{"formula": "La2Pt4AsP3", "sg": "No. 115", "xc": "DFT-r2SCAN", "average atomic basin volume of lanthanum from Bader analysis [Å3]": 20.1, "average atomic basin volume of platinum from Bader analysis [Å3]": 20.1, "average atomic basin volume of arsenic from Bader analysis [Å3]": 16.2, "average atomic basin volume of phosphorus from Bader analysis [Å3]": 16.0}
{"formula": "SrYIn2", "sg": "No. 123", "xc": "DFT-r2SCAN", "average atomic basin volume of strontium from Bader analysis [Å3]": 20.0, "average atomic basin volume of yttrium from Bader analysis [Å3]": 20.1, "average atomic basin volume of indium from Bader analysis [Å3]": 38.9}
{"formula": "La2ZnTiO6", "sg": "P21/c", "xc": "DFT-r2SCAN", "average atomic basin volume of lanthanum from Bader analysis [Å3]": 17.5, "average atomic basin volume of zinc from Bader analysis [Å3]": 8.4, "average atomic basin volume of titanium from Bader analysis [Å3]": 6.7, "average atomic basin volume of oxygen from Bader analysis [Å3]": 12.2}
{"formula": "Mg2Ir3Zn", "sg": "No. 194", "xc": "DFT-r2SCAN", "average atomic basin volume of magnesium from Bader analysis [Å3]": 5.9, "average atomic basin volume of iridium from Bader analysis [Å3]": 24.0, "average atomic basin volume of zinc from Bader analysis [Å3]": 12.1}
{"formula": "Sr3CoMn2O9", "sg": "No. 12", "xc": "r2SCAN+U", "average atomic basin volume of strontium from Bader analysis [Å3]": 15.0, "average atomic basin volume of cobalt from Bader analysis [Å3]": 7.1, "average atomic basin volume of manganese from Bader analysis [Å3]": 6.5, "average atomic basin volume of oxygen from Bader analysis [Å3]": 11.7}
{"formula": "NpO2(IO3)", "sg": "No. 33", "xc": "DFT-r2SCAN", "average atomic basin volume of neptunium from Bader analysis [Å3]": 15.8, "average atomic basin volume of iodine from Bader analysis [Å3]": 18.6, "average atomic basin volume of oxygen from Bader analysis [Å3]": 16.3}
{"formula": "Sr2FeWO6", "sg": "No. 2", "xc": "r2SCAN+U", "average atomic basin volume of strontium from Bader analysis [Å3]": 15.9, "average atomic basin volume of iron from Bader analysis [Å3]": 9.0, "average atomic basin volume of tungsten from Bader analysis [Å3]": 8.4, "average atomic basin volume of oxygen from Bader analysis [Å3]": 12.9}
{"formula": "Fr2TlAlCl6", "sg": "Fm-3m", "xc": "r2SCAN+rVV10", "average atomic basin volume of francium from Bader analysis [Å3]": 43.1, "average atomic basin volume of thallium from Bader analysis [Å3]": 28.6, "average atomic basin volume of aluminum from Bader analysis [Å3]": 4.2, "average atomic basin volume of chlorine from Bader analysis [Å3]": 31.4}
{"formula": "Zr2Ir3Ga9", "sg": "Cmcm", "xc": "DFT-r2SCAN", "average atomic basin volume of zirconium from Bader analysis [Å3]": 15.1, "average atomic basin volume of iridium from Bader analysis [Å3]": 21.7, "average atomic basin volume of gallium from Bader analysis [Å3]": 14.0}
{"formula": "ScTi4N6", "sg": "Cmcm", "xc": "DFT-r2SCAN", "average atomic basin volume of scandium from Bader analysis [Å3]": 8.7, "average atomic basin volume of titanium from Bader analysis [Å3]": 7.4, "average atomic basin volume of nitrogen from Bader analysis [Å3]": 12.1}
{"formula": "NbMo5", "sg": "No. 12", "xc": "DFT-r2SCAN", "average atomic basin volume of niobium from Bader analysis [Å3]": 14.2, "average atomic basin volume of molybdenum from Bader analysis [Å3]": 16.3}
{"formula": "RbAgZnCl4", "sg": "No. 11", "xc": "r2SCAN+rVV10", "average atomic basin volume of rubidium from Bader analysis [Å3]": 28.0, "average atomic basin volume of silver from Bader analysis [Å3]": 20.3, "average atomic basin volume of zinc from Bader analysis [Å3]": 11.7, "average atomic basin volume of chlorine from Bader analysis [Å3]": 30.2}
{"formula": "LuCuSi", "sg": "No. 194", "xc": "DFT-r2SCAN", "average atomic basin volume of lutetium from Bader analysis [Å3]": 14.4, "average atomic basin volume of copper from Bader analysis [Å3]": 16.2, "average atomic basin volume of silicon from Bader analysis [Å3]": 21.4}
{"formula": "SrLaAgSi3", "sg": "No. 69", "xc": "DFT-r2SCAN", "average atomic basin volume of strontium from Bader analysis [Å3]": 18.9, "average atomic basin volume of lanthanum from Bader analysis [Å3]": 23.9, "average atomic basin volume of silver from Bader analysis [Å3]": 24.3, "average atomic basin volume of silicon from Bader analysis [Å3]": 24.1}
{"formula": "Sr2NiTeO6", "sg": "P21/c", "xc": "r2SCAN+U", "average atomic basin volume of strontium from Bader analysis [Å3]": 15.6, "average atomic basin volume of nickel from Bader analysis [Å3]": 8.7, "average atomic basin volume of tellurium from Bader analysis [Å3]": 8.2, "average atomic basin volume of oxygen from Bader analysis [Å3]": 12.7}
{"formula": "Na2Sn(OH)6", "sg": "No. 148", "xc": "r2SCAN+rVV10", "average atomic basin volume of sodium from Bader analysis [Å3]": 8.0, "average atomic basin volume of tin from Bader analysis [Å3]": 10.0, "average atomic basin volume of oxygen from Bader analysis [Å3]": 16.4, "average atomic basin volume of hydrogen from Bader analysis [Å3]": 2.4}
{"formula": "Cu4ZnSn", "sg": "F-43m", "xc": "DFT-r2SCAN", "average atomic basin volume of copper from Bader analysis [Å3]": 12.5, "average atomic basin volume of zinc from Bader analysis [Å3]": 13.4, "average atomic basin volume of tin from Bader analysis [Å3]": 19.0}
{"formula": "C12H9ClN4OS", "sg": "P-1", "xc": "r2SCAN+rVV10", "average atomic basin volume of carbon from Bader analysis [Å3]": 9.2, "average atomic basin volume of hydrogen from Bader analysis [Å3]": 5.3, "average atomic basin volume of oxygen from Bader analysis [Å3]": 16.8, "average atomic basin volume of nitrogen from Bader analysis [Å3]": 14.1, "average atomic basin volume of sulfur from Bader analysis [Å3]": 30.2, "average atomic basin volume of chlorine from Bader analysis [Å3]": 30.4}
{"formula": "DyPdGa2", "sg": "No. 63", "xc": "DFT-r2SCAN", "average atomic basin volume of dysprosium from Bader analysis [Å3]": 16.5, "average atomic basin volume of palladium from Bader analysis [Å3]": 21.1, "average atomic basin volume of gallium from Bader analysis [Å3]": 17.6}
{"formula": "C11H13NO2", "sg": "No. 5", "xc": "r2SCAN+rVV10", "average atomic basin volume of carbon from Bader analysis [Å3]": 9.2, "average atomic basin volume of hydrogen from Bader analysis [Å3]": 5.7, "average atomic basin volume of oxygen from Bader analysis [Å3]": 16.0, "average atomic basin volume of nitrogen from Bader analysis [Å3]": 14.6}
{"formula": "La2ScHfAs4", "sg": "No. 10", "xc": "DFT-r2SCAN", "average atomic basin volume of lanthanum from Bader analysis [Å3]": 22.2, "average atomic basin volume of scandium from Bader analysis [Å3]": 11.6, "average atomic basin volume of hafnium from Bader analysis [Å3]": 15.0, "average atomic basin volume of arsenic from Bader analysis [Å3]": 30.9}
{"formula": "Sc2Se5O13", "sg": "No. 2", "xc": "r2SCAN+rVV10", "average atomic basin volume of scandium from Bader analysis [Å3]": 8.4, "average atomic basin volume of selenium from Bader analysis [Å3]": 13.9, "average atomic basin volume of oxygen from Bader analysis [Å3]": 13.7}
{"formula": "MnAlF5", "sg": "No. 71", "xc": "r2SCAN+U", "average atomic basin volume of manganese from Bader analysis [Å3]": 10.5, "average atomic basin volume of aluminum from Bader analysis [Å3]": 3.0, "average atomic basin volume of fluorine from Bader analysis [Å3]": 14.4}
{"formula": "Rb2SiTe3O12", "sg": "No. 166", "xc": "DFT-r2SCAN", "average atomic basin volume of rubidium from Bader analysis [Å3]": 25.5, "average atomic basin volume of silicon from Bader analysis [Å3]": 2.5, "average atomic basin volume of tellurium from Bader analysis [Å3]": 8.3, "average atomic basin volume of oxygen from Bader analysis [Å3]": 13.5}
{"formula": "Sc2TaPd9", "sg": "No. 123", "xc": "DFT-r2SCAN", "average atomic basin volume of scandium from Bader analysis [Å3]": 9.9, "average atomic basin volume of tantalum from Bader analysis [Å3]": 12.8, "average atomic basin volume of palladium from Bader analysis [Å3]": 17.0}
{"formula": "Zn6InGa6", "sg": "No. 71", "xc": "DFT-r2SCAN", "average atomic basin volume of zinc from Bader analysis [Å3]": 14.9, "average atomic basin volume of indium from Bader analysis [Å3]": 22.2, "average atomic basin volume of gallium from Bader analysis [Å3]": 18.3}
{"formula": "Mg14GaSi", "sg": "No. 38", "xc": "DFT-r2SCAN", "average atomic basin volume of magnesium from Bader analysis [Å3]": 14.1, "average atomic basin volume of gallium from Bader analysis [Å3]": 43.9, "average atomic basin volume of silicon from Bader analysis [Å3]": 46.7}
{"formula": "YSiSe3", "sg": "No. 14", "xc": "DFT-r2SCAN", "average atomic basin volume of yttrium from Bader analysis [Å3]": 16.0, "average atomic basin volume of silicon from Bader analysis [Å3]": 9.8, "average atomic basin volume of selenium from Bader analysis [Å3]": 32.3}
{"formula": "Rh3Si7", "sg": "No. 229", "xc": "DFT-r2SCAN", "average atomic basin volume of rhodium from Bader analysis [Å3]": 18.1, "average atomic basin volume of silicon from Bader analysis [Å3]": 13.0}
{"formula": "Mg7Si8O22(O2)", "sg": "C2/m", "xc": "DFT-r2SCAN", "average atomic basin volume of magnesium from Bader analysis [Å3]": 4.8, "average atomic basin volume of silicon from Bader analysis [Å3]": 2.8, "average atomic basin volume of oxygen from Bader analysis [Å3]": 16.1}
{"formula": "MnCo4Ga5", "sg": "No. 123", "xc": "DFT-r2SCAN", "average atomic basin volume of manganese from Bader analysis [Å3]": 12.4, "average atomic basin volume of cobalt from Bader analysis [Å3]": 12.0, "average atomic basin volume of gallium from Bader analysis [Å3]": 12.1}
{"formula": "ScRuB4", "sg": "No. 65", "xc": "DFT-r2SCAN", "average atomic basin volume of scandium from Bader analysis [Å3]": 9.5, "average atomic basin volume of ruthenium from Bader analysis [Å3]": 13.8, "average atomic basin volume of boron from Bader analysis [Å3]": 8.3}